First-principles data

Formula; Functional; Remark; Distance to the closest Cu atom at the transition state for the easiest surface hop [Å]; Height above the topmost atom of the clean surface at the saddle point of the lowest-barrier hop [Å]; Bader charge in the transition state (TS) of the easiest hop [e]; Magnitude of the Hirshfeld atomic spin population N↑ − N↓ of the adatom at the easiest hop's saddle point [Bohr magnetons]
a single Cu adatom on Cu(111) with a quarter monolayer of I; r²SCAN+rVV10; the added element's arrangement is assumed; 2.38; -0.30; 0.30; 0.00